DFT results

## bare CoSi2(111), ending in a Si-Co-Si trilayer, surface Si atom (bonded to 3 Co and Si, and to Si of the adsorbate; level with the adsorbate-free surface's top heavy atom) beside intact adsorbed SiCl2, coverage 0.91 per nm²
r2SCAN+rVV10 results
shortest bond length Si-Co: 2.24 Å
longest bond length Si-Co: 2.38 Å
bond length Si-Si: 2.57 Å
bond length Si-Si (to the adsorbate): 2.39 Å